Within r²SCAN, Ti2MnFeIr2Al2 (No. 115) is found to have an interband ε2 (0.5 eV) of 40, an interband ε2 (0.75 eV) of 40, an interband ε2 (1 eV) of 26, an interband ε2 (1.25 eV) of 19, an interband ε2 (1.5 eV) of 17 and an interband ε2 (2 eV) of 18.

ZrZn11Al (C2/m) was studied in r²SCAN, where its interband ε2 (3 eV) equals 30 and its interband ε2 (5 eV) equals 5.2.